Simulation summary

## C₁₂H₁₄Cl₄CuF₂N₂ (space group No. 14)
r²SCAN+rVV10 results
elastic stiffness constant C11: 21.6 GPa
elastic stiffness constant C12: 9.0 GPa
elastic stiffness constant C13: 12.0 GPa
elastic stiffness constant C22: 18.3 GPa
elastic stiffness constant C23: 11.0 GPa
elastic stiffness constant C33: 24.2 GPa

## Li3SbS4 (space group I-42m)
r²SCAN results
elastic stiffness constant C11: 42.5 GPa
elastic stiffness constant C12: 24.1 GPa
elastic stiffness constant C13: 26.9 GPa
elastic stiffness constant C33: 42.5 GPa
elastic stiffness constant C44: 21.3 GPa
elastic stiffness constant C66: 19.4 GPa

## ScZr₂NbC₄ (space group No. 10)
r²SCAN results
elastic stiffness constant C46: 8.3 GPa

## Pd4In3 (space group R-3)
r²SCAN results
elastic stiffness constant C11: 176 GPa
elastic stiffness constant C12: 99.2 GPa
elastic stiffness constant C13: 94.0 GPa
elastic stiffness constant C33: 217 GPa
elastic stiffness constant C44: 18.5 GPa
elastic stiffness constant C14: -11.8 GPa

## Sc₈P₃Te₄Se (space group No. 166)
r²SCAN results
elastic stiffness constant C11: 151 GPa
elastic stiffness constant C12: 39.4 GPa
elastic stiffness constant C13: 51.6 GPa
elastic stiffness constant C33: 142 GPa
elastic stiffness constant C44: 62.6 GPa
elastic stiffness constant C14: -15.9 GPa

## Sc₈C₃OS₃ (space group No. 166)
r²SCAN results
elastic stiffness constant C11: 255 GPa
elastic stiffness constant C12: 66.5 GPa
elastic stiffness constant C13: 66.4 GPa
elastic stiffness constant C33: 223 GPa
elastic stiffness constant C44: 99.1 GPa
elastic stiffness constant C14: -16.1 GPa

## V₄Ru₅Cu (space group No. 123)
r²SCAN results
elastic stiffness constant C11: 395 GPa
elastic stiffness constant C12: 205 GPa
elastic stiffness constant C13: 173 GPa
elastic stiffness constant C33: 387 GPa
elastic stiffness constant C44: 106 GPa
elastic stiffness constant C66: 133 GPa

## Hf₂Fe₃Ir (space group No. 166)
r²SCAN results
elastic stiffness constant C11: 301 GPa
elastic stiffness constant C12: 113 GPa
elastic stiffness constant C13: 113 GPa
elastic stiffness constant C33: 340 GPa
elastic stiffness constant C44: 96.8 GPa
elastic stiffness constant C14: 23.2 GPa

## YAg₈Zn₄ (space group No. 139)
r²SCAN results
elastic stiffness constant C11: 161 GPa
elastic stiffness constant C12: 72.1 GPa
elastic stiffness constant C13: 71.6 GPa
elastic stiffness constant C33: 146 GPa
elastic stiffness constant C44: 19.3 GPa
elastic stiffness constant C66: 26.5 GPa

## Tl₅Se₂I (space group No. 140)
r²SCAN+rVV10 results
elastic stiffness constant C11: 47.3 GPa
elastic stiffness constant C12: 24.1 GPa
elastic stiffness constant C13: 12.8 GPa
elastic stiffness constant C33: 34.4 GPa
elastic stiffness constant C44: 9.2 GPa
elastic stiffness constant C66: 15.6 GPa

## V₅S₈ (space group No. 2)
r²SCAN results
elastic stiffness constant C24: 2.1 GPa
elastic stiffness constant C25: -3.8 GPa
elastic stiffness constant C26: -8.4 GPa
elastic stiffness constant C34: 7.4 GPa
elastic stiffness constant C35: -0.8 GPa
elastic stiffness constant C36: 0.3 GPa

## BiTaF8 (space group P21/m)
r²SCAN+rVV10 results
elastic stiffness constant C46: -2.2 GPa

## BaAuAl₂Sn (space group No. 107)
r²SCAN results
elastic stiffness constant C11: 104 GPa
elastic stiffness constant C12: 40.9 GPa
elastic stiffness constant C13: 45.7 GPa
elastic stiffness constant C33: 81.6 GPa
elastic stiffness constant C44: 41.5 GPa
elastic stiffness constant C66: 37.5 GPa

## CaMn3(P2O7)2 (space group P21/c)
r²SCAN+U results
elastic stiffness constant C11: 130 GPa
elastic stiffness constant C12: 58.5 GPa
elastic stiffness constant C13: 70.8 GPa
elastic stiffness constant C22: 124 GPa
elastic stiffness constant C23: 74.3 GPa
elastic stiffness constant C33: 174 GPa

## C16H22N10O10 (space group P-1)
r²SCAN+rVV10 results
elastic stiffness constant C24: 4.4 GPa
elastic stiffness constant C25: 1.0 GPa
elastic stiffness constant C26: 1.8 GPa
elastic stiffness constant C34: -1.8 GPa
elastic stiffness constant C35: 0.9 GPa
elastic stiffness constant C36: -0.4 GPa

## C₁₂H₂₄Br₂CaN₆O₇ (space group No. 5)
r²SCAN+rVV10 results
elastic stiffness constant C44: 6.6 GPa
elastic stiffness constant C55: 7.4 GPa
elastic stiffness constant C66: 8.4 GPa
elastic stiffness constant C15: -5.7 GPa
elastic stiffness constant C25: -1.0 GPa
elastic stiffness constant C35: -3.3 GPa

## YBiSiO5 (space group Pbca)
r²SCAN results
elastic stiffness constant C44: 82.2 GPa
elastic stiffness constant C55: 65.7 GPa
elastic stiffness constant C66: 67.1 GPa

## CaCu₄Al₆ (space group No. 187)
r²SCAN results
elastic stiffness constant C11: 154 GPa
elastic stiffness constant C12: 83.4 GPa
elastic stiffness constant C13: 59.0 GPa
elastic stiffness constant C33: 187 GPa
elastic stiffness constant C44: 66.0 GPa

## Ca₂Ni₇P₄ (space group No. 31)
r²SCAN results
elastic stiffness constant C44: 58.7 GPa
elastic stiffness constant C55: 87.4 GPa
elastic stiffness constant C66: 73.5 GPa

## Nb₂Co₃Ga₂ (space group No. 160)
r²SCAN results
elastic stiffness constant C11: 320 GPa
elastic stiffness constant C12: 132 GPa
elastic stiffness constant C13: 115 GPa
elastic stiffness constant C33: 323 GPa
elastic stiffness constant C44: 93.3 GPa
elastic stiffness constant C14: -10.4 GPa

## NiPt₂Sn₄ (space group No. 12)
r²SCAN results
elastic stiffness constant C46: 28.4 GPa

## CaAuIn (space group No. 62)
r²SCAN results
elastic stiffness constant C11: 88.1 GPa
elastic stiffness constant C12: 38.3 GPa
elastic stiffness constant C13: 45.8 GPa
elastic stiffness constant C22: 103 GPa
elastic stiffness constant C23: 66.0 GPa
elastic stiffness constant C33: 99.7 GPa

## La6P2Te3S (space group C2/m)
r²SCAN+rVV10 results
elastic stiffness constant C11: 157 GPa
elastic stiffness constant C12: 22.3 GPa
elastic stiffness constant C13: 30.2 GPa
elastic stiffness constant C22: 118 GPa
elastic stiffness constant C23: 66.7 GPa
elastic stiffness constant C33: 111 GPa

## Zr₂NbTe₆ (space group No. 12)
r²SCAN+rVV10 results
elastic stiffness constant C11: 36.1 GPa
elastic stiffness constant C12: 13.1 GPa
elastic stiffness constant C13: 26.6 GPa
elastic stiffness constant C22: 78.8 GPa
elastic stiffness constant C23: 13.0 GPa
elastic stiffness constant C33: 44.5 GPa